cassiterite (tin dioxide), Y-on-Sn substitution, charge +1, spin 1, about C2v symmetry, nucleus: Sn with 6 O at 2.06 to 2.07 Å, 3.7 Å from the atom with the most spin, mean of 2 alike by DD-PBE0 on HSE06 geometries (remark: the isotropic part lacks core polarization) => isotropic ¹¹⁹Sn hyperfine coupling a 6.23 MHz, axial ¹¹⁹Sn hyperfine coupling b (A∥ = a + 2b) -0.24 MHz